Computed values

Ag-Al compound AgAl (P4/mmm), (100) surface plane, 7.1 Å thick | HSE06 | calculated band gap: 0.00 eV
IrO3 (iridium trioxide) (R-3c), (11-20) surface plane, 4.8 Å thick | r²SCAN | calculated band gap: 0.00 eV
Y-Ni-Zn compound Y3NiZn2 (P2/m) | HISS | calculated band gap: 0.00 eV
MgSc2Au2 (P4/mbm), (100) surface, 19.1 Å film | BLYP | calculated band gap: 0.00 eV
La-Pd-Ag compound La4PdAg3 (P4/mmm), (110) surface plane, 5.3 Å thick | HSE06 | calculated band gap: 0.00 eV
calcium carbonate-IIIb | LDA | calculated band gap: 4.78 eV
C2 Ge3 Si3 (Pmm2) | WC | calculated band gap: 0.00 eV
gold bismuth oxide AuBiO2, (001) film, ca. 12 Å thick, in the ordered crystal's own setting, outermost Bi sites occupied by As | HSE06 | calculated band gap: 2.04 eV
Mg2GaAlIn2O8 (Cm) | HSE06 | calculated band gap: 3.55 eV
Ga2AlAsSe3 (Cm) | HSE12 | calculated band gap: 1.58 eV
Se2 Sn1 Te2 Ti1 (P2/m), sheet, 1 layer thick | HSE06+D3(BJ) | calculated band gap: 0.00 eV
Li1 S1 Sb1(010) surface (P21/m), 10.9 Å thick | GGA-PBEsol (remark: doubtful: the cells may differ in a second way, such as a distortion that only some of them made, so their differences needn't come from the stated change) | calculated band gap: 0.00 eV
Au-Ag-Bi-In compound Au6AgBi5In4 (Fmmm) | HSE06 | calculated band gap: 0.00 eV
Sr-Cu-Ga compound Sr2CuGa (R3m), (11-20) surface plane, 4.3 Å thick | HISS | calculated band gap: 0.00 eV
Zr2Fe8SiGe3 (Amm2) | HISS (remark: doubtful: the cell isn't fully relaxed) | calculated band gap: 0.00 eV
indium aluminum nitride In3AlN4 (R-3m), (11-20) surface plane, 8.0 Å thick | HSE06 | calculated band gap: 0.21 eV
As1 Au1 O4(100) surface (I-4), 6.0 Å thick | HSE06 | calculated band gap: 3.36 eV
Np2Ni2In (P4/mbm), (100) surface, 10.5 Å film | HSE06 (remark: not the ground state) | calculated band gap: 0.00 eV
Mo-Pd compound MoPd3 (R-3m), (11-20) surface plane, 4.1 Å thick | r²SCAN | calculated band gap: 0.00 eV
As1 Ga1 Si1 Te1 (P3m1), sheet, 1 layer thick | vdW-DF-C09 (remark: doubtful) | calculated band gap: 1.20 eV
strontium magnesium germanide SrMgGe (Pnma), (100) surface plane, 15.5 Å thick | LDA | calculated band gap: 0.00 eV
quartz-type germanium oxide(10-11) surface, 13.8 Å thick | PBEsol+D3 | calculated band gap: 0.70 eV; vs expt.: bulk GeO2 (hexagonal, quartz type, P3121): band gap = 6.6 eV
Ca-La-Ni compound CaLa2Ni2 (Cmmm), (100) surface plane, 8.3 Å thick | HISS | calculated band gap: 0.00 eV
copper bismuth oxide CuBiO3 (P21/c), (001) surface plane, 8.4 Å thick | HISS | calculated band gap: 2.42 eV
Al1 As5 B1 Ga3(010) surface (Cm), 7.7 Å thick | sX-LDA | calculated band gap: 1.26 eV
tin telluride Sn2Te3 (R-3m), sheet, thickness of 3 layers | HSE06 | calculated band gap: 0.00 eV
Ti2SnN (R3m), (11-20) surface, 6.1 Å film | HSE12s | calculated band gap: 0.00 eV
AgBO2 (silver metaborate) (I-42d), (110) surface plane, 4.9 Å thick | GW (G0W0 from r2SCAN) | calculated band gap: 4.15 eV
LiCaCoH6, (110) film, about 9 Å thick | PBEsol+DMFT | calculated band gap: 1.50 eV
Sr-Cu-Sn compound SrCuSn2, (001) film, about 9 Å thick, with lead in place of the outermost tin | HSE06 | calculated band gap: 0.00 eV
Sr-Mg-Al compound SrMgAl4 (P6/mmm), (10-10) surface plane, 12.0 Å thick | r²SCAN | calculated band gap: 0.00 eV
Lu2ZrTiO7 (Imma) | r²SCAN | calculated band gap: 2.95 eV